## trigonal tantalum hemicarbide [P3̄m1], dissolved In, chemical potentials bounded by the elemental phases or spontaneous vacancy formation, competing compounds not considered
RPBE on r²SCAN geometries results
remark: the same calculation in r2SCAN missed its lab check
equilibrium activation energy Q for diffusion via Ta vacancies in the Ta-rich limit, measured from its lowest-energy site: 8.04 eV
Q (V_Ta mechanism, equilibrium, C-rich, from the most stable site): 7.05 eV

## bilayer of GaSe-type GaInS2 (S-Ga-In-S from the bottom) on HfSe2 in AbC CbbC stacking, bottom-up stacking notation, uppercase anions, strained into a commensurate 1×1 cell
optB86b-vdW results
remark: not checked against measurements; sensitive to the choice of valence shells
energy relative to AbC AccA stacking: 76.01 meV per unit cell
vertical distance between the nearest atomic planes of adjacent layers: 3.670 Å

## aluminum nitride, Be_Al-Ge_Al pair, C1 geometry, q = +1
RPBE at r²SCAN's lattice results
average Be–N bond length over 2 bonds to the defect Be: 1.708 Å

## monoclinic ZrO2 [P21/c], C on O's site next to La on Zr's site, charge 0, spin 1/2, on the O site with 4 Zr at a mean 2.21 Å, about C1 symmetry, nucleus: C with 1 O at 1.39 Å, 3 Zr at 2.15 to 2.54 Å and 1 La at 2.57 Å, part of the defect and with the most spin
HSE06 results
¹³C isotropic hyperfine parameter a_iso: 36.4 MHz
dipolar ¹³C hyperfine coupling constant T (A∥ = a_iso + 2T): 53.7 MHz
∫(ρ↑ − ρ↓) dV over the atom's Voronoi cell: 0.586 electrons
spin-up minus spin-down s occupation in the atom's PAW sphere: 0.015 electrons
integrated p spin density inside the atomic PAW sphere: 0.284 electrons

## amorphous indium gallium zinc oxide with an atomic ratio of In:Ga:Zn = 2:3:1, In atom (bonded to 6 O; 2.80 Å from the defect) at interstitial H (charge -1; as a hydroxyl; nearest metals In at 2.6 Å, In at 2.7 Å, In at 2.7 Å, In at 2.8 Å and In at 2.9 Å)
LAK on r²SCAN geometries results
remark: such values missed their lab check, which had only other elements; a learned potential made the glass; it may ionize in a larger cell; metals trap two of the electrons, and in HSE06 such forms are almost never as stable as charge +1; includes a lasting rearrangement of the glass
C_Q(¹¹⁵In): 136 MHz

## amorphous SiO₂ with a surface F coverage of 4.1 nm⁻², etch step (*O)SiF3 + HF(g) → *OH + SiF4(g) (HF breaking the last Si-O back bond; once the site has reacted with 2 HF), Si site with initial Si-F bond lengths of 1.56, 1.57 and 1.57 Å and Si-O of 1.60 Å, cleavage of the 1.60 Å bond, 1.45 nm² surface cell
transition-state theory on RPBE//r²SCAN+rVV10 results
remark: r2SCAN+rVV10 missed its lab check on barriers; one patch of a glass that a learned potential made; one site of one small amorphous model; the surface is metastable, as it has a lower form
log10 of the reaction rate per free site in s⁻¹ from the gas phase at 1 Torr and 25 °C: -19.8
log10 of the reaction rate per free site in s⁻¹ from the gas phase at 1 Torr and 250 °C: -10.5
log10 of the reaction rate per free site in s⁻¹ from the gas phase at 1 Torr and 600 °C: -5.4
log10 k (k in s⁻¹, reaction from the adsorbed state, 25 °C): -13.0

## Rh_i in amorphous Hf₂Si₂O₅N₂, charge state +1, averaged over cells
r²SCAN results
remark: a learned potential made the glass
Rh Bader charge, transition-state configuration of migration: 0.42 e
N↑ − N↓ at the saddle point of migration: 0.0 μ_B
dNN(Rh) at the migration transition state: 2.04 Å
saddle-point strain energy of the amorphous network during migration: 1.18 eV

## single cobalt adatom at a close-packed step of Pd(100)
r²SCAN+rVV10 results
remark: this method missed its lab check on barriers; the slab's magnetism may be an artefact
hop barrier on the terrace at the top of the step: 0.938 eV
Ed for hopping along the lower side of the step edge: 0.610 eV
energy barrier for an adatom at the upper step edge to hop down to the lower terrace: 1.197 eV
additional step-edge barrier for hopping down, taken as descent saddle energy minus terrace saddle energy: 0.383 eV
activation energy for step descent via the exchange mechanism, starting at the upper edge: 0.522 eV
Ehrlich–Schwoebel barrier for exchange (step-descent saddle energy minus terrace saddle energy): -0.293 eV

## otherwise H-covered Si(111), band of the rock of GeH3 bonded to Si (mixed with the motion of the slab's own bonds; 4 modes per cell) at the reacting site after the step Ge2H6(g) → GeH3* + GeH3* (at two neighbouring top atoms (bare Si and bare Si)), 1.2 nm² cell
PBEsol results
remark: the product may have lower forms; less sure, as it couples to atoms that were held
intensity-weighted band center in the harmonic approximation: 452 cm⁻¹

## orthorhombic ordered Mg₀.₅Zn₀.₅O [Pmc2₁], Ba_Mg center, alloy with an ordered atomic arrangement
r²SCAN with HSE06 band edges + a polaron self-interaction correction results
remark: such peaks were too low in GaN
photoluminescence peak energy for radiative recombination of a conduction-band electron with the defect in charge state +1: 2.71 eV

## ligand-exchange pathway from NiCl₂ + Al(C₂H₅)₃ to Ni(C₂H₅)Cl + Al(C₂H₅)₂Cl in the gas phase
PW6B95-D3(BJ)//ωB97X-D3(BJ) results
remark: not checked against measurements
298 K enthalpy of the transition structure for elementary step 2 of 2 on the singlet PES relative to infinitely separated reactants: -100.3 kJ mol⁻¹

## Al(N(CH₃)₂)F* decomposition to AlF* and N(CH₃)₂* on the Al termination of NiAl(100)
rev-vdW-DF2 results
remark: this method puts whole depositions too far uphill
reaction energy for separately adsorbed reactants and products: -0.14 eV

## As vacancy in the interfacial region between Al₂O₃ and the In-terminated InAs(001) substrate, 5.1 Å into the InAs from interface 1, the upper cation-terminated (001) face of InAs against Al₂O₃, site bonded to 4 In
HISS results
remark: one site in one model; one charge is only metastable; the defect moves or rebonds away from this site; the same calculation in HSE06 missed its lab check
Et − Ev (-1/-3), InAs: 1.25 eV
Et − Ev (-2/-3), InAs: 1.14 eV

## a-Al₂O₃ (7.2 OH/nm²), C atom (bonded to 2 H and 2 C; C-C 1.52 to 1.53 Å) of intact adsorbed BuPO3H2, surface coverage 0.45 nm⁻²
HSE06 ΔSCF on r²SCAN+rVV10 geometries results
remark: its lab check passed, but had no case like this; one small patch, and a learned potential made the glass; the surface is metastable, as it has a lower form
BE(C 1s) relative to E_vac of the surface prior to adsorption (single-line experimental calibration): 290.07 eV

## cubic ordered ZnSe₀.₂₅S₀.₇₅ [P4̄3m], Re_Zn center, alloy with an ordered atomic arrangement
r²SCAN results
remark: the spin is unsure
number of unpaired electrons in the +3 charge state: 2
number of unpaired electrons in the +2 charge state: 1
number of unpaired electrons in the +1 charge state: 0.0
number of unpaired electrons in the -1 charge state: 4
m_loc(Re), q = +3, PAW-sphere projection: 1.34 μ_B
m_loc(Re), q = +2, PAW-sphere projection: 0.72 μ_B

## amorphous gallium-zinc oxide (1:5 Ga:Zn), Zn atom (bonded to 4 O; 3.60 Å from the defect) at interstitial H (charge -1; as H on metal; nearest metals Zn at 1.7 Å, Zn at 1.7 Å, Ga at 2.9 Å, Zn at 3.2 Å and Zn at 3.2 Å)
LAK on r²SCAN geometries results
remark: such values missed their lab check; a learned potential made the glass; usually not the lowest form at this charge
⁶⁷Zn NQCC (C_Q): 19.4 MHz

## w-AlN(0001) capacitor (Pt(111) electrodes, shorted, V = 0), 8 cation planes thick, fcc Pt strained to fit the film, abrupt single-domain model, with 1/3 N removed and 1/3 O added for each outermost cation at its top interface, polarized away from the top interface
RPBE on r²SCAN+rVV10 geometries results
remark: not checked against measurements; an electrode reconstructed
electric field across the film thickness (negative when opposing the polarisation): 0.6 MV/cm

## the transition state in the aqueous cleavage of the Hf-N bond of HfF3-NH2 (a cluster model of the oxidised surface of a nitride of Hf) by acid hydrolysis with H3O⁺, 3 further explicit waters, etchant at 1 mol/L, hydrolysis; at this point: Hf-N breaks and H transfer
B3LYP-D4/C-PCM results
interatomic distance r(Hf-N) for the bond to the departing group: 2.974 Å
imaginary frequency (absolute value): 191 cm⁻¹

## amorphous indium-gallium oxide (1:5 In:Ga), Ga atom (with a share of the trapped electrons; neighbours O at 1.81, 1.89 and 1.91 Å; nearest metal In at 2.48 Å; 2.23 Å from the defect) at an O vacancy holding one H (charge -1; as H on metal; the missing O was bonded to 1 In and 2 Ga; nearest metals In at 1.8 Å, Ga at 2.0 Å, Ga at 2.2 Å, Ga at 3.3 Å and Ga at 3.5 Å)
r²SCAN results
remark: not checked against measurements; a learned potential made the glass; metals trap two of the electrons, and in HSE06 such forms are almost never as stable as charge +1; without the cell's charged background, about 0.2 eV higher per unit of positive charge; with the core hole its sign may differ
initial-state Ga 1s core-level binding energy shift relative to the Ga average in the defect-free film: -0.05 eV
initial-state gallium 1s core-electron binding energy minus that of the same atom without the defect: 0.17 eV

## the gas-phase abstraction RhH(CO)4 + O → Rh(CO)4 + OH
transition-state theory with Eckart tunneling on ωB97M-V//ωB97X-D3(BJ) results
remark: not checked against measurements; a lower saddle may exist; overstated, as the saddle lies below the reactants
log10 k_HPL at 100 °C (k in cm³/molecule/s): -10.6
log10 k_HPL at 200 °C (k in cm³/molecule/s): -10.7
log10 k_HPL at 300 °C (k in cm³/molecule/s): -10.7
log10 k_HPL at 400 °C (k in cm³/molecule/s): -10.7

## reactant complex of the gas-phase protolysis Hf(N(CH3)2)3Cp + N2H4 → Hf(N(CH3)2)3(NH2NH) + CpH, multiplicity = 1
ωB97M-V//ωB97X-D3(BJ) results
remark: not checked against measurements
enthalpy minus the summed enthalpies of the isolated reactants, all at 298 K: -43.3 kJ mol⁻¹

## zinc selenide, Se_Zn center, total magnetic moment 0 μB for q = +2 and 1 μB for q = +1
DD-r²SCAN results
remark: a lower electronic state was found; such values missed their lab check
vertical luminescence energy for conduction-band electron capture, initial defect charge +2: 1.58 eV
vertical photoionization energy for hole emission from charge state +2: 1.23 eV

## ordered Hf₀.₅Zr₀.₅O₂ [Pc], V_Hf center, total magnetic moment 0 μB for q = 0 and 1 μB for q = -1
HSE06 results
remark: the same atoms are lower as another defect; a lower electronic state was found; the carrier changes its orbital on the way; one vibration describes it poorly; from an extrapolated curve; such barriers missed their lab check, and real ones can be far lower
ΔEb for electron capture, q = 0 (classical, from potential energy curves along the configuration coordinate): 0.02 eV

## Ti2CN [I41/amd], interstitial B, under 1 bar each of B2H6 and H2, if no compound forms
r²SCAN results
remark: not checked against measurements
log10 of the equilibrium concentration of dissolved B in atoms per host atom at 100 °C: -44.7
log10 of the equilibrium concentration of dissolved B in atoms per host atom at 400 °C: -22.5
log10 of the equilibrium concentration of dissolved B in atoms per host atom at 800 °C: -12.1

## added fluorine atom in amorphous Ta₄N, gas-phase F₂ in equilibrium with the half-filled most stable site, ideal-gas approximation, mean over simulation cells
PBEsol on rescaled r²SCAN geometries results
remark: not checked against measurements; a most stable site has a host atom moved to another place, and a lower one may have been missed; a learned potential made the glass
log₁₀ P (gas pressure P in bar) at 25 °C: -91.8
log₁₀ P (gas pressure P in bar) at 100 °C: -71.7
log₁₀ P (gas pressure P in bar) at 400 °C: -36.1

## the reaction Mo(C6H6)2(g) + 18 N2H4(g) → Mo(s) + 12 HCN(g) + 24 NH3(g)
optB88-vdW//rev-vdW-DF2 results
remark: this method missed its lab check, putting depositions too far uphill
ΔEel for the reaction: -10.87 eV
ΔG_rxn (200 °C, each gas at 1 bar): -25.61 eV
ΔG_rxn (300 °C, each gas at 1 bar): -28.29 eV
ΔG_rxn (400 °C, each gas at 1 bar): -30.99 eV

## hydroxylated w-ZnO(0001), bridging OH 5.6 nm⁻², etch step *Zn + *OH + HI(g) → *Zn-I + H2O(g) (HI turning OH into H2O), simulation cell of 1.08 nm²
rev-vdW-DF2//r²SCAN+rVV10 results
remark: not checked against measurements; the polar slab has an unscreened field
reaction energy from separated reactants to separated products: -1.33 eV
ΔE_rxn (separated reactants → separated products, best site found): -1.53 eV
ΔE_rxn from isolated reactants to adsorbed products (before desorption): -2.34 eV

## shorted parallel-plate capacitor made of (0001)-oriented WZ Zn₀.₆₇Mg₀.₃₃O and (001)-oriented, aluminum-terminated CoAl electrodes, 8 cation layers, ordered alloy with the minority cation in zigzag chains, CsCl-structure CoAl electrodes strained to the film's in-plane lattice, single domain
RPBE on r²SCAN+rVV10 geometries results
remark: the same calculation in HSE06 missed its lab check; an interface reacted; sensitive to the k-mesh; carriers spilled into the film in r2SCAN+rVV10, so barriers and fields reflect a pinned band edge, not the interface
electron Schottky barrier height with polarization pointing away from the interface: -0.42 eV
Schottky barrier for electrons ΦBn (P toward the contact): -0.62 eV
p-type SBH (polarization away from the interface): 2.25 eV
Schottky barrier for holes ΦBp (P toward the contact): 2.46 eV

## monoclinic P21/c HfO₂ co-doped with Sc (6.25%) and V (6.25%) on the cation sublattice, cell and ions relaxed to zero stress, single Hf₂₈Sc₂V₂O₆₄ SQS cell
LDA results
remark: not checked against measurements
orientationally averaged ε∞: 5.39

## amorphous In-Zn oxide (In:Zn = 2:1), Zn atom (bonded to 4 O; to 5 O without the defect; 3.78 Å from the defect) at interstitial H (charge +1; as a hydroxyl; nearest metals Zn at 2.4 Å, Zn at 2.6 Å, In at 2.7 Å, In at 2.9 Å and In at 2.9 Å)
HSE06 on r²SCAN geometries results
remark: such values missed their lab check; a learned potential made the glass
⁶⁷Zn NQCC (C_Q): -21.8 MHz

## surface reaction SiF₂I₂(a) → SiF₂I(a) + I(a) on the Si termination of hexagonal MoSi₂(101̄1)
rev-vdW-DF2 results
breaking Si-I bond distance at the TS: 2.57 Å
absolute value of the transition-state imaginary frequency, frozen slab: 68 cm⁻¹
net Bader charge on the adsorbate in the activated complex: -0.11 e
ZPE correction to the forward barrier: -0.02 eV

## initially bare monoclinic HfO2(-111), then modified (O replaced by S: 0.8 per nm²), recoil ejection of Hf from the surface, kick along the outward normal to the Hf atom, which has 5 Hf-O and 1 Hf-S bonds to the surface and lies 1.13 Å below the highest atom, 1.31 nm² cell at 0 K
r²SCAN+rVV10 on r²SCAN geometries results
remark: not checked against measurements
ΔE for removal of neutral Hf to infinity (all atoms frozen): 23.79 eV